Simulation summary

| Crystal | Space group | Case | Functional | Remark | Result |
|---|---|---|---|---|---|
| rhombohedral Ba-Ag-Cu compound Ba₂AgCu | R3m, #160 | under biaxial strain of -3% in the (112̄0) plane, other dimensions fixed | BEEF-vdW | - | electronic DOS in a window of about ±0.2 eV centered on the Fermi energy 0.734 states/eV per atom; average Fermi velocity 3.479 10⁵ m/s; E_strained − E_unstrained 8.602 meV per atom; average in-plane stress (tensile positive) -1.171 GPa |
| cubic Ti-Fe-Co-Ga compound TiFeCoGa | F4̄3m, #216 | - | DFT (PBEsol) | - | electronic DOS in a window of about ±0.2 eV centered on the Fermi energy 0.192 states/eV per atom; average Fermi velocity 2.331 10⁵ m/s |
| rhombohedral CuGePS | R3m, #160 | - | DFT-LDA | - | electronic DOS in a window of about ±0.2 eV centered on the Fermi energy 0.077 states/eV per atom |
| TiPt5 | Cmmm | - | HSE06 hybrid DFT | - | electronic DOS in a window of about ±0.2 eV centered on the Fermi energy 0.571 states/eV per atom |
| trigonal silver zirconium phosphide (Ag₂ZrP₂) | P3̄m1, #164 | - | DFT-LDA | - | electronic DOS in a window of about ±0.2 eV centered on the Fermi energy 0.126 states/eV per atom |
| InBiO2 | P63/mmc | -3.6% biaxial strain in the (11-20) plane | optB88-vdW | - | electronic DOS in a window of about ±0.2 eV centered on the Fermi energy 0.150 states/eV per atom; average in-plane stress (tensile positive) -8.392 GPa |
| monoclinic MoNAs | C2/m, #12 | - | DFT (PBEsol) | - | electronic DOS in a window of about ±0.2 eV centered on the Fermi energy 0.417 states/eV per atom; shear modulus (VRH average) 63.91 GPa; E_VRH 163.9 GPa; Poisson's ratio (Voigt–Reuss–Hill average) 0.282; longitudinal wave speed cL in a polycrystal 5.265 km s⁻¹; transverse wave speed cT in a polycrystalline solid 2.899 km s⁻¹ |
| trigonal Fe-In compound Fe₂In₃ | P3̄m1, #164 | - | HSE06 hybrid DFT | - | electronic DOS in a window of about ±0.2 eV centered on the Fermi energy 0.230 states/eV per atom; spin polarization around the Fermi energy -10.14 %; maximum local spin moment 2.893 μB |
| Mg2ScSn | P4/mmm | at 2 GPa | BEEF-vdW | - | electronic DOS in a window of about ±0.2 eV centered on the Fermi energy 0.379 states/eV per atom; average Fermi velocity 6.304 10⁵ m/s |
| trigonal Ti₃S₂Se₄ | P3m1, #156 | - | r²SCAN+D3(BJ) | - | electronic DOS in a window of about ±0.2 eV centered on the Fermi energy 0.203 states/eV per atom |
| Y3Au2In | P4/mmm | - | r2SCAN meta-GGA | - | electronic DOS in a window of about ±0.2 eV centered on the Fermi energy 0.563 states/eV per atom |
| tetragonal Au-Ag compound AuAg₃ | I4/mmm, #139 | under biaxial strain of -3% in the (001) plane, other dimensions fixed | DFT (PBEsol) | - | electronic DOS in a window of about ±0.2 eV centered on the Fermi energy 0.247 states/eV per atom; average Fermi velocity 13.25 10⁵ m/s; E_strained − E_unstrained 29.64 meV per atom; average in-plane stress (tensile positive) -10.30 GPa |
| SrSi2 | P4/nmm | - | r2SCAN meta-GGA | - | electronic DOS in a window of about ±0.2 eV centered on the Fermi energy 0.492 states/eV per atom; Drude plasma energy ħω_p averaged over directions 5.131 eV; bare in-plane plasma frequency ωp,ab 5.995 eV; free-carrier plasma energy in the c direction 2.667 eV; ρ0λ averaged over transport directions 14.72 10⁻¹⁶ Ω m²; basal-plane ρλ 11.38 10⁻¹⁶ Ω m² |
| tetragonal Y-Zn-Ga compound YZn₂Ga₂ | I4/mmm, #139 | - | r²SCAN+SOC | - | electronic DOS in a window of about ±0.2 eV centered on the Fermi energy 0.239 states/eV per atom |
| tetragonal Ca-Y-Pt compound CaYPt₂ | P4/mmm, #123 | -0.75% axial strain in the [001] direction | HSE06 hybrid DFT | - | electronic DOS in a window of about ±0.2 eV centered on the Fermi energy 0.404 states/eV per atom; average Fermi velocity 6.802 10⁵ m/s; E_strained − E_unstrained 0.397 meV per atom; σ_uniaxial (tensile > 0) -0.448 GPa |
| orthorhombic titanium zinc cobalt nitride (Ti₄ZnCoN₂) | Amm2, #38 | biaxial ε∥ = +1.2%, (010) plane | r2SCAN meta-GGA | - | electronic DOS in a window of about ±0.2 eV centered on the Fermi energy 0.582 states/eV per atom; E_strained − E_unstrained 4.496 meV per atom; average in-plane stress (tensile positive) 4.886 GPa |
| cubic Sc-Ag-Cu-Zn compound ScAgCuZn | F4̄3m, #216 | - | DFT-LDA | - | electronic DOS in a window of about ±0.2 eV centered on the Fermi energy 0.596 states/eV per atom; average Fermi velocity 5.093 10⁵ m/s |
| tetragonal W-Pd compound WPd₃ | I4/mmm, #139 | +2% axial strain in the [110] direction | WC | - | electronic DOS in a window of about ±0.2 eV centered on the Fermi energy 0.693 states/eV per atom; average Fermi velocity 3.759 10⁵ m/s |
| tetragonal Hf-Ir-Rh compound HfIrRh₂ | P4/mmm, #123 | - | DFT (PBEsol) | doubtful: the average over energy may be far from the value at the Fermi level itself, and can even change the other way | electronic DOS in a window of about ±0.2 eV centered on the Fermi energy 0.837 states/eV per atom |
| tetragonal Zr-Al-In compound Zr₈AlIn | P4/m, #83 | - | DFT (PBEsol) | - | electronic DOS in a window of about ±0.2 eV centered on the Fermi energy 1.097 states/eV per atom |
| rhombohedral titanium tungsten boride (Ti₂WB₆) | R3̄m, #166 | - | HSE06 hybrid DFT | - | electronic DOS in a window of about ±0.2 eV centered on the Fermi energy 0.207 states/eV per atom; shear modulus (VRH average) 259.4 GPa; E_VRH 605.9 GPa; elastic stiffness c11 699.5 GPa; elastic stiffness c12 109.0 GPa; elastic stiffness c13 157.3 GPa |
| tetragonal Nb-Ni compound NbNi₄ | I4/m, #87 | - | HSE06 hybrid DFT | - | electronic DOS in a window of about ±0.2 eV centered on the Fermi energy 0.562 states/eV per atom; shear modulus (VRH average) 75.52 GPa; E_VRH 203.5 GPa; elastic stiffness c11 303.2 GPa; elastic stiffness c12 168.6 GPa; elastic stiffness c13 191.2 GPa |
| tetragonal SrPd₂SiAs | I4mm, #107 | - | DFT-LDA | - | electronic DOS in a window of about ±0.2 eV centered on the Fermi energy 0.465 states/eV per atom |
| Heusler FeCo₂Ge | - | +0.8% axial strain in the [111] direction | DFT (PBEsol) | - | electronic DOS in a window of about ±0.2 eV centered on the Fermi energy 1.175 states/eV per atom; average Fermi velocity 2.100 10⁵ m/s; spin polarization around the Fermi energy -67.77 %; maximum local spin moment 2.801 μB; E_strained − E_unstrained 0.638 meV per atom; σ_uniaxial (tensile > 0) 2.386 GPa |